Computed values

rhombohedral lutetium silver magnesium telluride LuAgMgTe<sub>3</sub> in R3m, No. 160, temperature: 600, bands: hse06, carriers: electrons, doping: 19
functional: AMSET without the carriers' screening of phonons (r2SCAN's bands fitted to HSE06's, with spin-orbit coupling)
electron mobility at 600 K (AMSET): 14 cm²/Vs
AMSET-calculated n-type mobility at 600 K along the axis with the second-highest mobility: 22 cm²/Vs
relative contribution of polar optical phonons to electron scattering in the pure crystal at 600 K: 96 %
1/τ<sub>POP</sub> (electrons, pure crystal, 600 K): 221.9 per ps
electron mobility at n = 10¹⁹ cm⁻³ and 600 K (AMSET): 13 cm²/Vs
electron conductivity σ<sub>n</sub> at 600 K (10¹⁹ electrons/cm³, AMSET): 21 S/cm